According to r²SCAN + spin-orbit coupling + Boltzmann transport with a constant mean free path, Al9Rh2 [P21/c, No. 14] (r2SCAN structure, axes a < b < c) (remark: the same calculation in r2SCAN missed its lab check) has a direction-averaged ordinary low-field Hall coefficient RH at 295 K (negative for electrons) of 4.66 ×10⁻¹⁰ m³/C. According to LAK + Boltzmann transport with a constant mean free path, Cu4Lu3Si4 [Immm, No. 71] (r2SCAN structure, axes a < b < c) (remark: the same calculation in r2SCAN missed its lab check; a component's sign depends on the scattering that is assumed; so anisotropic that a polycrystal's value can lie far from the mean) has an ordinary Hall coefficient R0 at 295 K in a weak field parallel to a (negative for electron-like carriers) of 5.60 ×10⁻¹⁰ m³/C, an ordinary low-field Hall coefficient RH for B ∥ b at 295 K (negative for electrons) of 3.35 ×10⁻¹⁰ m³/C, an ordinary Hall coefficient R0 in the low-field limit (T = 295 K, H ∥ c, negative for electrons) of 11.7 ×10⁻¹⁰ m³/C and a direction-averaged ordinary low-field Hall coefficient RH at 295 K (negative for electrons) of 6.87 ×10⁻¹⁰ m³/C. At the r²SCAN + spin-orbit coupling + Boltzmann transport with a constant relaxation time level, CaPtGa [Pnma] (r2SCAN structure, axes b < a < c) (remark: the same calculation in r2SCAN missed its lab check on Hall coefficients for a constant mean free path; the mean Hall coefficient's sign depends on the scattering that is assumed; so anisotropic that a polycrystal's value can lie far from the mean) shows an ordinary Hall coefficient R0 at 295 K in a weak field parallel to a (negative for electron-like carriers) of 1.64 ×10⁻¹⁰ m³/C, an ordinary low-field Hall coefficient RH for B ∥ b at 295 K (negative for electrons) of -2.96 ×10⁻¹⁰ m³/C, an ordinary Hall coefficient R0 in the low-field limit (T = 295 K, H ∥ c, negative for electrons) of 0.649 ×10⁻¹⁰ m³/C and a direction-averaged ordinary low-field Hall coefficient RH at 295 K (negative for electrons) of -0.225 ×10⁻¹⁰ m³/C. At the LAK + Boltzmann transport with a constant relaxation time level, Mg2Ga5 [I4/mmm] (r2SCAN structure) (remark: the same calculation in r2SCAN missed its lab check on Hall coefficients for a constant mean free path; a component's sign depends on the scattering that is assumed) shows an ordinary Hall coefficient R0 at 295 K in a weak field parallel to a (negative for electron-like carriers) of 5.64 ×10⁻¹⁰ m³/C, an ordinary Hall coefficient R0 in the low-field limit (T = 295 K, H ∥ c, negative for electrons) of 1.44 ×10⁻¹⁰ m³/C and a direction-averaged ordinary low-field Hall coefficient RH at 295 K (negative for electrons) of 4.24 ×10⁻¹⁰ m³/C. At the r²SCAN + Boltzmann transport with a constant mean free path level, Ir3Mo [P63/mmc, No. 194] (r2SCAN structure) (remark: this method missed its lab check; a component's sign depends on the scattering that is assumed; the bands' parts of the mean Hall coefficient nearly cancel, so unequal scattering could change even its sign) shows an ordinary Hall coefficient R0 at 295 K in a weak field parallel to a (negative for electron-like carriers) of -0.286 ×10⁻¹⁰ m³/C, an ordinary Hall coefficient R0 in the low-field limit (T = 295 K, H ∥ c, negative for electrons) of 1.93 ×10⁻¹⁰ m³/C and a direction-averaged ordinary low-field Hall coefficient RH at 295 K (negative for electrons) of 0.451 ×10⁻¹⁰ m³/C. At the r²SCAN + spin-orbit coupling + Boltzmann transport with a constant relaxation time level, Nb5Ni4P4 [I4/m, No. 87] (r2SCAN structure) (remark: the same calculation in r2SCAN missed its lab check on Hall coefficients for a constant mean free path; a component's sign depends on the scattering that is assumed) shows an ordinary Hall coefficient R0 at 295 K in a weak field parallel to a (negative for electron-like carriers) of 0.463 ×10⁻¹⁰ m³/C, an ordinary Hall coefficient R0 in the low-field limit (T = 295 K, H ∥ c, negative for electrons) of -1.19 ×10⁻¹⁰ m³/C and a direction-averaged ordinary low-field Hall coefficient RH at 295 K (negative for electrons) of -0.086 ×10⁻¹⁰ m³/C. According to HSE06 + Boltzmann transport with a constant mean free path, AlI2Pd5 [I4/mmm, No. 139] (r2SCAN structure) (remark: the same calculation in r2SCAN missed its lab check; without dispersion, so weakly bound layers or chains may lie too far apart; so anisotropic that a polycrystal's value can lie far from the mean) has an ordinary Hall coefficient R0 at 295 K in a weak field parallel to a (negative for electron-like carriers) of -2.75 ×10⁻¹⁰ m³/C, an ordinary Hall coefficient R0 in the low-field limit (T = 295 K, H ∥ c, negative for electrons) of -1.91 ×10⁻¹⁰ m³/C and a direction-averaged ordinary low-field Hall coefficient RH at 295 K (negative for electrons) of -2.47 ×10⁻¹⁰ m³/C. At the PBEsol + Boltzmann transport with a constant mean free path level, LuZn12 [I4/mmm] (r2SCAN structure) (remark: the same calculation in r2SCAN missed its lab check; the mean Hall coefficient's sign depends on the scattering that is assumed) shows an ordinary Hall coefficient R0 at 295 K in a weak field parallel to a (negative for electron-like carriers) of -0.753 ×10⁻¹⁰ m³/C, an ordinary Hall coefficient R0 in the low-field limit (T = 295 K, H ∥ c, negative for electrons) of 3.27 ×10⁻¹⁰ m³/C and a direction-averaged ordinary low-field Hall coefficient RH at 295 K (negative for electrons) of 0.587 ×10⁻¹⁰ m³/C. At the r²SCAN + spin-orbit coupling + Boltzmann transport with a constant mean free path level, Os2B3 [P63/mmc] (r2SCAN structure) (remark: the same calculation in r2SCAN missed its lab check) shows an ordinary Hall coefficient R0 at 295 K in a weak field parallel to a (negative for electron-like carriers) of 6.15 ×10⁻¹⁰ m³/C, an ordinary Hall coefficient R0 in the low-field limit (T = 295 K, H ∥ c, negative for electrons) of -1.92 ×10⁻¹⁰ m³/C and a direction-averaged ordinary low-field Hall coefficient RH at 295 K (negative for electrons) of 3.46 ×10⁻¹⁰ m³/C. At the HSE06 + Boltzmann transport with a constant mean free path level, dihafnium silicide [I4/mcm, No. 140] (r2SCAN structure) (remark: the same calculation in r2SCAN missed its lab check; a component's sign depends on the scattering that is assumed; so anisotropic that a polycrystal's value can lie far from the mean) shows an ordinary Hall coefficient R0 at 295 K in a weak field parallel to a (negative for electron-like carriers) of -2.22 ×10⁻¹⁰ m³/C, an ordinary Hall coefficient R0 in the low-field limit (T = 295 K, H ∥ c, negative for electrons) of 18.9 ×10⁻¹⁰ m³/C and a direction-averaged ordinary low-field Hall coefficient RH at 295 K (negative for electrons) of 4.81 ×10⁻¹⁰ m³/C. At the LAK + Boltzmann transport with a constant mean free path level, AlCLa3 [Pm-3m, No. 221] (r2SCAN structure) (remark: the same calculation in r2SCAN missed its lab check) shows a low-field ordinary Hall constant at 295 K (positive if hole-like) of 4.58 ×10⁻¹⁰ m³/C. At the HSE06 + Boltzmann transport with a constant mean free path level, Li2Tl [Cmcm, No. 63] (r2SCAN structure, axes a < c < b) (remark: the same calculation in r2SCAN missed its lab check) shows an ordinary Hall coefficient R0 at 295 K in a weak field parallel to a (negative for electron-like carriers) of 2.73 ×10⁻¹⁰ m³/C, an ordinary low-field Hall coefficient RH for B ∥ b at 295 K (negative for electrons) of 1.83 ×10⁻¹⁰ m³/C, an ordinary Hall coefficient R0 in the low-field limit (T = 295 K, H ∥ c, negative for electrons) of 0.915 ×10⁻¹⁰ m³/C and a direction-averaged ordinary low-field Hall coefficient RH at 295 K (negative for electrons) of 1.82 ×10⁻¹⁰ m³/C. According to r²SCAN + Boltzmann transport with a constant relaxation time, Ni2Ga3 [P-3m1] (r2SCAN structure) (remark: this method missed its lab check on Hall coefficients for a constant mean free path) has an ordinary Hall coefficient R0 at 295 K in a weak field parallel to a (negative for electron-like carriers) of 2.63 ×10⁻¹⁰ m³/C, an ordinary Hall coefficient R0 in the low-field limit (T = 295 K, H ∥ c, negative for electrons) of 3.71 ×10⁻¹⁰ m³/C and a direction-averaged ordinary low-field Hall coefficient RH at 295 K (negative for electrons) of 2.99 ×10⁻¹⁰ m³/C. According to LAK + Boltzmann transport with a constant mean free path, Ir3La7 [P63mc, No. 186] (r2SCAN structure) (remark: the same calculation in r2SCAN missed its lab check) has an ordinary Hall coefficient R0 at 295 K in a weak field parallel to a (negative for electron-like carriers) of 3.40 ×10⁻¹⁰ m³/C, an ordinary Hall coefficient R0 in the low-field limit (T = 295 K, H ∥ c, negative for electrons) of 3.23 ×10⁻¹⁰ m³/C and a direction-averaged ordinary low-field Hall coefficient RH at 295 K (negative for electrons) of 3.34 ×10⁻¹⁰ m³/C. At the r²SCAN + spin-orbit coupling + Boltzmann transport with a constant mean free path level, BrMo3S3 [R-3, No. 148] (r2SCAN structure) (remark: the same calculation in r2SCAN missed its lab check; a component's sign depends on the scattering that is assumed) shows an ordinary Hall coefficient R0 at 295 K in a weak field parallel to a (negative for electron-like carriers) of 2.47 ×10⁻¹⁰ m³/C, an ordinary Hall coefficient R0 in the low-field limit (T = 295 K, H ∥ c, negative for electrons) of 0.452 ×10⁻¹⁰ m³/C and a direction-averaged ordinary low-field Hall coefficient RH at 295 K (negative for electrons) of 1.80 ×10⁻¹⁰ m³/C. According to r²SCAN + Boltzmann transport with a constant mean free path, CuInY [P-62m, No. 189] (r2SCAN structure) (remark: this method missed its lab check; so anisotropic that a polycrystal's value can lie far from the mean) has an ordinary Hall coefficient R0 at 295 K in a weak field parallel to a (negative for electron-like carriers) of 1.95 ×10⁻¹⁰ m³/C, an ordinary Hall coefficient R0 in the low-field limit (T = 295 K, H ∥ c, negative for electrons) of 16.8 ×10⁻¹⁰ m³/C and a direction-averaged ordinary low-field Hall coefficient RH at 295 K (negative for electrons) of 6.90 ×10⁻¹⁰ m³/C.